First-principles data

| Formula | Symmetry | System | Functional | Result |
|---|---|---|---|---|
| tin zirconium bromide SnZrBr₆ | C2/m, #12 | 2D sheet, 1-layer-thick film | r2SCAN+D3(BJ) | computed energy band gap 2.09 eV |
| tin germanide SnGe | P6₃mc, #186 | (10-10) slab, 7.5 Å thick hydrogen-passivated film | DFT (r2SCAN) | VBM depth below vacuum 4.65 eV |